DFT results

Within evGW0@r2SCAN, ZnCdGa4O8 [#12] (+1.2% shear strain between [001] and [010]) is found to have a calculated smallest direct gap of 2.982 eV.
Within PET-MAD-S 1.6 (machine-learned potential), V4B2SnGe [#187] is found to have an elastic constant C44 of 148.3 GPa, a Poisson's ratio (Hill average) of 0.209, a longitudinal speed of sound in a polycrystal of 6.636 km/s, a transverse speed of sound in a polycrystal of 4.023 km/s and an elastic Debye temperature of 561.9 K.
Os3Al [Fm-3m] was studied in r²SCAN, where its density of states within about 0.2 eV of the Fermi level equals 0.967 states/eV per atom and its mean Fermi velocity equals 2.706 10⁵ m/s.
Within HSE, Ga4AlN5 [I-4m2] (on the lattice of In4AlN5) is found to have a calculated smallest direct gap of 1.552 eV. As measured, Al0.2Ga0.8N (alloy, P63mc) has an optical gap of 3.88 eV (film, 298 K, n-type, on sapphire, transmission cut-off near 320 nm, optical transmission).
V2RhC [#166] was studied in PBEsol+DMFT, where its largest lasting moment of a d shell in the paramagnet equals 0.117 μB, its largest instantaneous moment of a d shell equals 1.770 μB and its mass enhancement of the quasiparticles equals 1.211.
BeAg2PbSe4 [I-4] was studied in r2SCAN+rVV10 (remark: doubtful: the gap is so narrow that the bands may be crossed or inverted), where its calculated smallest direct gap equals 0.149 eV.
Within r²SCAN, Si3N2O3 [#63] (remark: doubtful: it relaxed to a cell whose proportions differ from the given one's by over 8%) is found to have a transverse speed of sound in a polycrystal of 5.963 km/s and an elastic Debye temperature of 945.5 K.
Within r²SCAN, Ca2PdAgP2 [#187] is found to have a formation energy of -0.98 eV per atom.
Within PET-OMAD-S (machine-learned potential), ZrMo2N [P4/nmm] (remark: without LO-TO splitting) is found to have a highest zone-center phonon frequency of 551 cm⁻¹.
Ca2NI [P63/mmc] (+3% biaxial strain in the (10-10) plane) was studied in r2SCAN+D3(BJ)-ATM, where its lowest optical phonon at the zone centre (negative if imaginary) equals 46.90 cm⁻¹, its mean electronic relative permittivity equals 5.099 and its long-wavelength refractive index (mean over directions) equals 2.258.
ZrTe2 [R-3m] was studied in r2SCAN+rVV10 (remark: without LO-TO splitting), where its highest zone-center phonon frequency equals 214 cm⁻¹.
V4CrFe [#123] (+1% biaxial strain in the (001) plane) was studied in GGA-PBEsol, where its volume equals 12.2 Å³ per atom.
VSe [#194] (+2% uniaxial strain along [0001], other dimensions held) was studied in HSE (remark: not the ground state), where its net magnetic moment equals 1.50 μB per atom.
Na2InGaS4 [#82] was studied in GGA-PBEsol, where its static dielectric constant equals 8.3.
ScCo2Sn [#225] was studied in LDA (remark: without LO-TO splitting), where its highest zone-center phonon frequency equals 271 cm⁻¹.
CsMgBeI5 [#1] was studied in r²SCAN, where its volume equals 42.8 Å³ per atom.
HfGaAl [#74] was studied in GGA-PBEsol, where its bulk modulus equals 126 GPa.
Ag2HgSiO4 [#121] was studied in r²SCAN, where its lowest optical phonon at the zone centre (negative if imaginary) equals -31.31 cm⁻¹.
Within SevenNet-0 (machine-learned potential), SrLaAsS [#160] is found to have a formation energy of -1.78 eV per atom.
Cu4Si2S4TeSe [#8] was studied in GGA-PBEsol (remark: doubtful), where its static dielectric constant equals 12.4.
Co3PtSi4 [#146] was studied in LDA, where its volume equals 11.3 Å³ per atom.
Na2LaTlI6 [#146] (at 3 GPa) was studied in vdW-DF, where its volume equals 39.3 Å³ per atom.
La2ZnSi [#26] was studied in MACE-MPA-0 (machine-learned potential), where its bulk modulus equals 46 GPa.
HfTiVN3 [#44] was studied in GGA-PBEsol, where its bulk modulus equals 288 GPa.
Within GW (G0W0 from r2SCAN), herzenbergite (SnS) (+3% biaxial strain in the (001) plane) is found to have a calculated smallest direct gap of 1.907 eV. Measurements on unstrained SnS (orthorhombic, Pnma) find a smallest direct gap of 1.3 eV (bulk).
LuSc3S4F4 [#107] (+2.25% biaxial strain in the (110) plane) was studied in GGA-PBEsol, where its volume equals 14.1 Å³ per atom.
Within B3LYP, alpha-PtO2 [#186] (-2% biaxial strain in the (0001) plane) is found to have a calculated smallest direct gap of 3.818 eV.
IBr [#63] was studied in rVV10 (remark: doubtful: it relaxed to a cell whose proportions differ from the given one's by over 8%), where its volume equals 36.6 Å³ per atom.
Within HSE, NaInRuH6 [P312] is found to have a formation energy of -0.17 eV per atom.
Ag2AuIn [#216] was studied in HSE, where its calculated band gap equals 0.00 eV.
Within PET-MAD-S 1.6+D3(BJ) (machine-learned potential), 1T-HfS2 [P-3m1] is found to have a mean lattice thermal conductivity at 300 K of 11.46 W/(m K), a lattice thermal conductivity across the c axis at 300 K of 16.32 W/(m K), a lattice thermal conductivity along the c axis at 300 K of 1.723 W/(m K) and a mean lattice thermal conductivity at 300 K with a single isotope of each element of 11.55 W/(m K).
Within PET-OMat-S (machine-learned potential), Co2NiSi3 [#12] is found to have a volume of 11.2 Å³ per atom.